Simulation summary

Crystal, Space group, Case, Theory, Remark, Result
Sc6Mg2N, Fm-3m, "(100) surface, ending in Sc2Mg2 over Sc4N and, on the other side, ending in Sc4N over Sc2Mg2", DFT-r2SCAN, -, mean E_surf 1.24 J/m2; mean direction-averaged surface stress (tensile positive) 0.7 N/m
tetragonal Ba3Ti2S7 (barium titanium sulfide), "I4/mmm, no. 139", "(101) slab, outermost layer a half-occupied layer of S, subsurface TiS, S and Ba, from the bulk band edges", DFT-HSE06, -, CBM depth below vacuum 5.13 eV
orthorhombic ordered Sb2Se1.5S1.5, "Pmc21, no. 26", "(001) slab, outermost layer S, subsurface Sb and, on the other side, outermost layer Se, subsurface Sb", r2SCAN+rVV10, -, mean E_surf 0.24 J/m2; mean direction-averaged surface stress (tensile positive) 0.1 N/m
spurrite (Ca5Si2O11C), -, "Vac_{O} center, crystallographic site 4e at (0.03, 0.15, 0.62), synthesis conditions most favoring the defect", r2SCAN with HSE06 band edges, further charges may be stable, formation energy at the VBM for charge state +1 0.05 eV; formation energy at the VBM for charge state 0 3.42 eV
monoclinic Ba2Cu5F14 (barium copper fluoride), "C2/c, no. 15", "Vac_{F}^{×} center, Wyckoff site 8f, x = 0.03, y = 0.07, z = 0.64, F-rich chemical potential", DFT-r2SCAN, -, formation enthalpy 3.56 eV
spinel magnesium scandium selenide, "Fd-3m, no. 227", "Br_{Se} center, at the chemical potential limit most favorable to the defect", r2SCAN with HSE06 band edges, -, formation energy at the VBM for charge state +1 -1.29 eV; formation energy at the VBM for charge state 0 0.71 eV
Sr3In2P4, Pnnm, -, r2SCAN+rVV10 with HSE06 band edges, -, p-type doping limit above the VBM -0.23 eV; n-type doping limit below the CBM -0.50 eV
MgZnSe2, I-42d, "(102) surface, ending in MgZnSe2 over MgZnSe2", r2SCAN+rVV10, -, Δz of surface Se (positive away from the slab center) 0.15 Å; Δz of surface Mg (positive away from the slab center) -0.39 Å; Δz of surface Zn (positive away from the slab center) -0.50 Å
tetragonal Na2HgO2 (sodium mercury oxide), "I4/mmm, no. 139", C_{O} center, r2SCAN with HSE06 band edges, -, zero-phonon line energy E_ZPL for capture of an electron by the defect with charge +1 1.59 eV; relaxation energy for electron capture in charge state +1 0.44 eV; mean phonon energy Eph for capture of an electron by the +1 charge state 67 meV; classical activation energy for non-radiative electron capture by a centre of charge +1 0.74 eV; PL band maximum ħω_max for radiative capture of a CBM electron in charge state +1 1.15 eV; emission FWHM at 300 K for electron capture in charge state +1 0.44 eV
orthorhombic Bi3GaS6 (bismuth gallium sulfide), "Cmc21, no. 36", "S_{Bi} center, 8b lattice site, (x, y, z) = (0.19, 0.4, 0.07), growth limit where this defect forms most easily", r2SCAN+rVV10 with HSE06 band edges, further charges may be stable, formation energy with the Fermi level at midgap 0.84 eV
monoclinic CoIrTe4 (cobalt iridium telluride), "P2/m, no. 10", -, r2SCAN+rVV10, -, density of states at the Fermi level with spin-orbit coupling 0.51 per eV per atom
La2MnVO6, P21/c, "(001) surface, ending in 2 O over MnV and, on the other side, ending in La2O2 over 2 O", r2SCAN+U, -, mean E_surf 1.29 J/m2; E − E_VBM of occupied surface states 0.17 eV; mean direction-averaged surface stress (tensile positive) 0.8 N/m